First-principles data

| Formula | Symmetry | System | Theory | Remark | Result |
|---|---|---|---|---|---|
| A15 Mo3Sn | Pm-3n | Be substituting for Sn, 1 in 8 | r2SCAN | - | unit cell dimension a 5.063 Å; ⟨d⟩ from the doped site to its 12 NNs 2.727 Å; ΔV/V (per-atom volumes) -1.792 % |
| ordered Hf₀.₂Ti₀.₈N | Immm | (010) surface, 6.4 Å slab | r2SCAN | - | avg. NN distance rNN 2.085 Å; slab thickness d between the centres of the outermost atoms 4.471 Å; shortest interatomic contact 1.987 Å |
| Sr₃Ta₄O₁₂ | Im3̄ | neutral vacancy on the strontium sublattice, pure-element reservoirs, 38-atom supercell | r2SCAN | - | ΔEf 2.47 eV |
| AgCu₃ | P4/mmm | neutral vacancy on the copper sublattice (next to 4 Ag and 8 Cu), supercell of 32 atoms, under copper-rich conditions | PET-MAD-S 1.6 (machine-learned potential) | - | ΔEf 0.93 eV |
| Ge5Si5C2 | P3m1 | neutral Si vacancy (next to 3 C and 1 Ge), 36-atom cell, from the pure elements | r2SCAN | doubtful | ΔEf 0.78 eV |
| Fe₂Pt₃Al | Cmmm | (010) surface, 11.7 Å slab | PBEsol+DMFT | - | maximum dynamically screened moment of a d shell in the paramagnetic state 2.865 Bohr magnetons; maximum instantaneous local moment of a d shell 2.993 Bohr magnetons |
| BiSb₃Se₄Te₂ | Cm | nanosheet, 2L | LDA | doubtful | electron affinity (EA) 4.96 eV |
| CdSn₄Te₅ | I4/m | (100) surface, 9.8 Å slab | MS1 | - | ionization potential 4.09 eV |
| Ge | P3̄m1 | substitutional iridium, on 1 of 36 sublattice sites | r2SCAN+D3(BJ) | doubtful | substitution energy E_sub 0.80 eV |
| Zr₄Ta₂C₅ | C2/m | - | r2SCAN | - | volume 13.5 A^3/atom |
| MgZn₄CdHg₄Se₄Te₆ | P1 | - | SOGGA11-X | - | calculated Eg 2.54 eV |
| Hg2Zn4S5Se | P3m1 | neutral Hg vacancy (site 2 of 2), 36-atom cell | HSE06 | doubtful: the moment doesn't fit the electron count, so bands are partly filled on this k-mesh | calculated widest DOS gap near the Fermi level EF 1.144 eV; calculated HOMO-LUMO energy gap ΔEHL 0.000 eV; cell spin magnetic moment 0.500 Bohr magnetons; highest spin magnetic moment among all atomic sites 0.087 Bohr magnetons |